Calculated properties

| Formula | Theory | Remark | Distance to the nearest Mo atom (at its lowest site) [Å] | Height above the clean surface's outermost atom (at its lowest site) [Å] | Bader charge (at its lowest site) [e] | Magnitude of its Hirshfeld spin moment (at its lowest site) [μB] |
|---|---|---|---|---|---|---|
| single N atom adsorbed on Mo(211) | r²SCAN+rVV10 | the slab's magnetism may be an artefact | 1.94 | 0.74 | -1.28 | 0.00 |